Simulation summary

r²SCAN+rVV10 gives Mo<sub>2</sub>SiSe<sub>2</sub>S<sub>4</sub> (space group #164) a formation energy of -0.79 eV atom⁻¹.

rev-vdW-DF2 gives SbTe (space group #166) a formation energy of -0.08 eV atom⁻¹.

DFT (r2SCAN) predicts that AgCuSb<sub>2</sub>Se<sub>4</sub> (space group #15) has a formation energy of -0.24 eV atom⁻¹.

r²SCAN+rVV10 gives ZrTeS (space group #12) a formation energy of -1.43 eV atom⁻¹.

DFT (r2SCAN) gives NbNi<sub>2</sub>Zn (space group #59) a formation energy of -0.23 eV atom⁻¹.

DFT (r2SCAN) gives Pt<sub>3</sub>P<sub>3</sub>S<sub>3</sub>Cl (space group #9) a formation energy of -0.68 eV atom⁻¹.

DFT (r2SCAN) predicts that Y<sub>3</sub>AgCuAuTe<sub>6</sub> (space group #143) has a formation energy of -1.04 eV atom⁻¹.

DFT (r2SCAN) gives CaMgZn<sub>4</sub>N<sub>4</sub> (space group #164) a formation energy of -0.43 eV atom⁻¹.

DFT (r2SCAN) predicts that TaW (space group #74) has a formation energy of -0.11 eV atom⁻¹.

DFT (r2SCAN) predicts that Ba6Mg23Si (space group Fm-3m) has a formation energy of -0.07 eV atom⁻¹.

hybrid DFT (HSE06) predicts that SiS<sub>2</sub> (space group #132) has a formation energy of -0.76 eV atom⁻¹. When SiS2 (Ibam) is measured, the formation enthalpy is -250.6 kJ/mol (298 K).

DFT (r2SCAN) gives CrP (space group #187) a formation energy of -0.39 eV atom⁻¹. Experiment gives CrP (Pnma) a formation enthalpy of -0.5529 eV/atom (298 K, relative to red phosphorus).